{"compound": "K4ZnPAs", "space_group": "R3m", "method": "revPBE+D3(BJ)", "average volume per atom [A^3/atom]": 34.5}
{"compound": "TiSi4C5", "space_group": "R3m", "method": "MACE-MPA-0 (machine-learned potential)", "average volume per atom [A^3/atom]": 11.1}
{"compound": "HfZrGe2O8", "space_group": "I-4m2", "method": "PBE", "average volume per atom [A^3/atom]": 11.9}
{"compound": "Sr2BiNbO6", "space_group": "P4/mmm", "method": "PBE", "average volume per atom [A^3/atom]": 15.6}
{"compound": "B2 CuZr", "system": "+1.5% biaxial strain in the (001) plane", "method": "EAM (force field)", "average volume per atom [A^3/atom]": 16.4}
{"compound": "Bi5SbAs6", "space_group": "Cm", "method": "PET-OMAD-S (machine-learned potential)", "average volume per atom [A^3/atom]": 27.1}
{"compound": "ZrAl2SrO6", "space_group": "R32", "method": "PBEsol", "average volume per atom [A^3/atom]": 10.2}
{"compound": "LaFeSi", "space_group": "P4/nmm", "system": "+1% uniaxial strain along [110]", "method": "PBEsol", "average volume per atom [A^3/atom]": 19.2}